Calculations on nickel at the lithium position (Ni_Li) in LiFe2ZnAs2 in P4mm (1/4 substitution) with DFT (PBE) yield a substitution energy of 1.11 eV.
With optB88-vdW, we obtain for an isolated sheet of TiSSe in P3m1 (N = 5 layers) a near-Fermi-level density of states (DOS, window half-width ≈ 0.2 eV) of 0.237 states/eV per atom.
Calculations on a sheet of BiSbSeTe2 with r2SCAN+D3(BJ) (remark: doubtful) yield an ionization energy of 5.22 eV.
Calculations on the (11-20) facet of Cd2HgZn2S5 in R3m (8.0 Å thin film) with DFT (LDA) yield an ionization energy of 6.10 eV.